DFT results

At the r²SCAN+rVV10 level, monoclinic PtGeSe₄ [No. 12] shows a stiffness coefficient c44 of 59.5 GPa, a stiffness coefficient c55 of 18.9 GPa, a stiffness coefficient c66 of 13.5 GPa, a stiffness coefficient c15 of -2.6 GPa, a stiffness coefficient c25 of -3.0 GPa and a stiffness coefficient c35 of -20.5 GPa.
According to r2SCAN, orthorhombic Hg₂Zn₂O₂(SO₄)₂·H₂O [No. 57] has a mean Bader atomic volume of mercury of 21.1 Å^3, a mean Bader atomic volume of zinc of 8.8 Å^3, a mean Bader atomic volume of hydrogen of 1.5 Å^3, a mean Bader atomic volume of sulfur of 3.5 Å^3 and a mean Bader atomic volume of oxygen of 14.0 Å^3.
According to r2SCAN, tetragonal strontium copper gallium silicide (SrCuGaSi₂) [No. 119] has a mean Bader atomic volume of strontium of 17.6 Å^3, a mean Bader atomic volume of copper of 15.9 Å^3, a mean Bader atomic volume of gallium of 17.1 Å^3 and a mean Bader atomic volume of silicon of 20.7 Å^3.
According to r2SCAN, rhombohedral intermetallic Ca₃Ni₂Al₇ [No. 166] has a formation energy of -0.42 eV/atom.
According to r2SCAN, trigonal barium zinc oxysulfide [No. 156] has a size of the Zn NMR quadrupolar coupling CQ of 20.1 MHz, a highest Zn NQR frequency of 6.03 MHz, a principal EFG component Vzz at the O site of 6.38 ×10²¹ V/m², an asymmetry parameter η of the O EFG tensor of 0.00, a size of the O NMR quadrupolar coupling CQ of 3.95 MHz and a highest O NQR frequency of 1.18 MHz.
According to r2SCAN, Y6CN2S3 [C2/m] has a stiffness coefficient c11 of 226 GPa, a stiffness coefficient c12 of 67.6 GPa, a stiffness coefficient c13 of 71.0 GPa, a stiffness coefficient c22 of 227 GPa, a stiffness coefficient c23 of 71.6 GPa and a stiffness coefficient c33 of 216 GPa.
According to r²SCAN+rVV10, monoclinic intermetallic Sr₄Ga₂Bi₅ [No. 10] has a nearest-neighbour Ga–Ga distance of 2.42 Å, a nearest-neighbour Ga–Bi distance of 2.76 Å, a nearest-neighbour Bi–Bi distance of 3.34 Å and a nearest-neighbour Sr–Bi distance of 3.46 Å.
According to r2SCAN, orthorhombic intermetallic YZrZn₁₀ [No. 47] has a Drude plasma energy ħΩ_p of 3.77 eV, an rms band velocity at the Fermi level of 5.52 ×10⁵ m/s, a figure of merit ρ0λ of 20.9 ×10⁻¹⁶ Ω m², an ωp,min of 3.57 eV, an ωp,max of 3.91 eV and a ρ0λ along the best axis of 19.3 ×10⁻¹⁶ Ω m².
According to r2SCAN, Y4Fe4In [C2/m] has a d ln μ/d ln V of the magnetic moment μ of 0.96 and a modulus of hydrostatic compression of 63.0 GPa.
According to HSE06, monoclinic potassium neptunium fluoride (KNpF₅) [No. 15] has a calculated band gap of 4.10 eV.
According to r²SCAN+U, BaMnTcO6 [P312] has a hull distance of 68 meV atom⁻¹ and a calculated density of 5.00 g/cm^3.
According to r²SCAN+rVV10, monoclinic gallium uranium bromide (GaUBr₆) [No. 12] has a largest local spin moment inside an integration sphere of 1.29 Bohr magnetons.
According to r²SCAN+U, tetragonal CrSnAsO₆ [No. 102] has a bulk modulus of 227 GPa.
At the r2SCAN level, Sr2ZrPd3Sb4 [P-4m2] shows a 4d-projected electron count per Zr site in the occupied bands of 3.1, an EF-referenced center of mass of the occupied Zr 4d partial DOS of -2.31 eV, a 4d-projected electron count per Pd site in the occupied bands of 9.4, an EF-referenced center of mass of the occupied Pd 4d partial DOS of -3.30 eV, a 5s-projected electron count per Sb site in the occupied bands of 1.7 and an EF-referenced center of mass of the occupied Sb 5s partial DOS of -9.87 eV.
According to r²SCAN+rVV10, rhombohedral sodium yttrium uranium sulfide (NaY₂US₆) [No. 146] has a magnitude of the U spin magnetic moment with spin-orbit coupling of 1.08 Bohr magnetons and a total spin magnetic moment with spin-orbit coupling of 0.93 μB per formula unit.
At the r2SCAN level, monoclinic intermetallic RhPt₅ [No. 12] shows a density of states at the Fermi level with spin-orbit coupling of 1.29 per eV per atom and an E_coh with spin-orbit coupling of 5.18 eV/atom.